Simulation summary

At the DD-PBE0 on HSE06 geometries level, N on O's site next to a vacancy of Al in alpha-Al2O3 in R-3c (charge -3, spin 1/2, about C1 symmetry) shows a total aluminum spin population of 0.01 electrons, a total nitrogen spin population of 0.88 electrons and a total oxygen spin population of 0.11 electrons. At the r2SCAN on HSE06 geometries level, a vacant N site adjacent to an O dopant on a N site in aluminium nitride (spin-1/2 center with charge -1, near-Cs symmetry) shows a total aluminum spin population of 0.71 electrons, a total nitrogen spin population of 0.27 electrons and a total oxygen spin population of 0.02 electrons. According to r2SCAN on HSE06 geometries, an Al dopant on a Hf site in hafnium dioxide in Pca2₁ (spin-1 center in the +1 charge state, symmetry close to C1) (remark: a lower, rearranged state exists; the electron may be partly the host's own) has a total aluminum spin population of -0.01 electrons, a total hafnium spin population of -0.05 electrons and a total oxygen spin population of 2.07 electrons. At the HSE06 hybrid DFT level, Au on a lattice site adjacent to Al on a lattice site in elemental silicon (spin-1/2 center with charge +1, near-Cs symmetry) shows a total aluminum spin population of 0.01 electrons, a total gold spin population of 0.15 electrons and a total silicon spin population of 0.84 electrons. According to HSE06 hybrid DFT, an As dopant on a Si site adjacent to an Al dopant on a Si site in alpha-quartz silicon dioxide (spin-1/2 center with charge -1 and roughly C1 symmetry) (remark: this charge is never the stable one) has a total aluminum spin population of 0.00 electrons, a total arsenic spin population of 0.41 electrons, a total oxygen spin population of 0.58 electrons and a total silicon spin population of 0.01 electrons.